DFT results

r2SCAN and r2SCAN+rVV10 predicts that Sb2AsS2 in C2/m has a highest polar longitudinal optical phonon frequency of 343 cm^-1.
DFT-r2SCAN predicts that Li2SiO3 in Cmc21 has a highest polar longitudinal optical phonon frequency of 1147 cm^-1.
DFT-r2SCAN gives LaBiO3 in R-3 a highest polar longitudinal optical phonon frequency of 604 cm^-1.
DFT-r2SCAN predicts that KIn3Cr2O8(OH)6 in R-3m has a highest polar longitudinal optical phonon frequency of 3623 cm^-1.
r2SCAN+U predicts that ScCoCa$_{3}$O$_{6}$ in R$\bar{3}$c has a highest polar longitudinal optical phonon frequency of 674 cm^-1.
r2SCAN and r2SCAN+rVV10 gives In$_{2}$SrSe$_{4}$ in Cccm a highest polar longitudinal optical phonon frequency of 242 cm^-1.
r2SCAN and r2SCAN+rVV10 predicts that Zn$_{3}$HgSe$_{4}$ in Pmn2$_{1}$ has a highest polar longitudinal optical phonon frequency of 244 cm^-1.
r2SCAN and HSE06 predicts that GaEu$_{3}$O$_{6}$ in Cmc2$_{1}$ has a highest polar longitudinal optical phonon frequency of 670 cm^-1.
DFT-r2SCAN predicts that Zr2(PO4)2(SO4) in Cc has a highest polar longitudinal optical phonon frequency of 1272 cm^-1.
PBEsol+U predicts that Ba6Ni5O15 in R32 has a highest polar longitudinal optical phonon frequency of 652 cm^-1.
r2SCAN and r2SCAN+rVV10 predicts that InAuSe$_{2}$ in I$\bar{4}$2m has a highest polar longitudinal optical phonon frequency of 239 cm^-1.
r2SCAN and r2SCAN+rVV10 predicts that rhombohedral bismuth selenide in R$\bar{3}$m has a highest polar longitudinal optical phonon frequency of 180 cm^-1.